Simulation summary

## the gas-phase reaction Zn(NEtMe)2 + NH3 → Zn(NH2)(NEtMe) + HNEtMe
ωB97M-V//PBE0-D3(BJ) results
remark: not checked against measurements
ΔH(298 K) of reaction: -3.3 kJ mol⁻¹
ΔG (298 K, 1 bar): -13 kJ mol⁻¹
ΔG (500 K, 1 bar): -22 kJ mol⁻¹
ΔG (700 K, 1 bar): -31 kJ mol⁻¹